First-principles data

Task: estimate the ωB97M-V/SMD//B3LYP-D4 result for the transformation of HCl plus Si(OH)(NH$_2$)$_2$(NHSiH$_3$) into SiH$_3$(NH$_2$) plus SiCl(OH)(NH$_2$)$_2$ under aqueous conditions (in pure water, 1 M undissociated molecules, continuum solvation only) (remark: checked against only a few measurements).
Answer: free-energy change ΔG from reactants to products at 25 °C -40.3 kJ/mol and change in electronic energy on reaction -37.8 kJ/mol

Q: What does ωB97M-V/C-PCM//B3LYP-D4 give for the transformation of CH$_3$C(O)OOH plus SiF(OH)$_2$(SiH$_3$) into CH$_3$COOH plus SiF(OH)$_2$(OSiH$_3$) under aqueous conditions (in pure water, 1 M undissociated molecules, continuum solvation only) (remark: checked against only a few measurements)?
A: The free-energy change ΔG from reactants to products at 25 °C is -548.0 kJ/mol.

Q: What does ωB97M-V/C-PCM//B3LYP-D4 give for the aqueous reaction Si(NH2)(OSiH3)2(NHSiH3) + H2O → SiH3(NH2) + Si(OH)(NH2)(OSiH3)2 (undissociated molecules at 1 mol/L in pure water, no explicit solvent) (remark: checked against only a few measurements)?
A: The free-energy change ΔG from reactants to products at 25 °C is -37.7 kJ/mol.

Task: estimate the DLPNO-CCSD(T)/CBS//B3LYP-D4 plus ωB97M-V/SMD solvation result for the transformation of Si(OH)(NH$_2$)(SiH$_3$)$_2$ plus H$_2$O$_2$ into Si(OH)(NH$_2$)(SiH$_3$)(OSiH$_3$) plus H$_2$O under aqueous conditions (in pure water, 1 M undissociated molecules, continuum solvation only) (remark: checked against only a few measurements).
Answer: free-energy change ΔG from reactants to products at 25 °C -549.2 kJ/mol

Task: estimate the ωB97M-V/SMD//B3LYP-D4 result for the transformation of H$_2$O$_2$ plus SiH$_3$(GeH$_3$) into H$_2$O plus SiH$_3$(OGeH$_3$) under aqueous conditions (in pure water, 1 M undissociated molecules, continuum solvation only) (remark: checked against only a few measurements).
Answer: free-energy change ΔG from reactants to products at 25 °C -427.3 kJ/mol and change in electronic energy on reaction -441.3 kJ/mol

Task: estimate the r²SCAN-D4/SMD//B3LYP-D4 result for the transformation of H$_2$O$_2$ plus Si(OH)$_4$ into H$_2$O plus Si(OH)$_3$(OOH) under aqueous conditions (in pure water, 1 M undissociated molecules, continuum solvation only) (remark: checked against only a few measurements).
Answer: free-energy change ΔG from reactants to products at 25 °C 21.8 kJ/mol

Q: What does ωB97M-V/SMD//B3LYP-D4 give for the transformation of NH$_2$OH plus Si(OH)(OSiH$_3$)$_3$ into Si(ONH$_2$)(OSiH$_3$)$_3$ plus H$_2$O under aqueous conditions (in pure water, 1 M undissociated molecules, continuum solvation only) (remark: checked against only a few measurements)?
A: The free-energy change ΔG from reactants to products at 25 °C is 11.5 kJ/mol and the change in electronic energy on reaction is -5.7 kJ/mol.

Task: estimate the ωB97M-V/C-PCM//B3LYP-D4 result for the aqueous reaction NH2OH + Sn(OH)3(OSn(OH)3) → Sn(OH)3(ONH2) + Sn(OH)4 (undissociated molecules at 1 mol/L in pure water, no explicit solvent) (remark: checked against only a few measurements).
Answer: free-energy change ΔG from reactants to products at 25 °C 9.1 kJ/mol

Q: What does ωB97M-V/C-PCM//B3LYP-D4 give for the transformation of HF plus Ge(OH)(SiH$_3$)$_3$ into GeF(OH)(SiH$_3$)$_2$ plus SiH$_4$ under aqueous conditions (in pure water, 1 M undissociated molecules, continuum solvation only) (remark: checked against only a few measurements)?
A: The free-energy change ΔG from reactants to products at 25 °C is -57.6 kJ/mol.

Task: estimate the PBE0-D3(BJ)/SMD//B3LYP-D4 result for the transformation of NH$_2$OH plus GeH$_2$(GeH$_3$)$_2$ into GeH$_2$(GeH$_3$)(ONH$_2$) plus GeH$_4$ under aqueous conditions (in pure water, 1 M undissociated molecules, continuum solvation only) (remark: checked against only a few measurements).
Answer: free-energy change ΔG from reactants to products at 25 °C 27.8 kJ/mol

Q: What does PBE0-D3(BJ)/SMD//B3LYP-D4 give for the transformation of HCl plus Ge(OH)$_3$(NH$_2$) into NH$_3$ plus GeCl(OH)$_3$ under aqueous conditions (in pure water, 1 M undissociated molecules, continuum solvation only) (remark: checked against only a few measurements)?
A: The free-energy change ΔG from reactants to products at 25 °C is -52.4 kJ/mol.

Task: estimate the LC-ωPBE-D3(BJ)/SMD//B3LYP-D4 result for the aqueous reaction H3PO4 + Si(OH)3(OSi(OH)3) → Si(OH)3(OP(O)(OH)2) + Si(OH)4 (undissociated molecules at 1 mol/L in pure water, no explicit solvent) (remark: checked against only a few measurements).
Answer: free-energy change ΔG from reactants to products at 25 °C 7.4 kJ/mol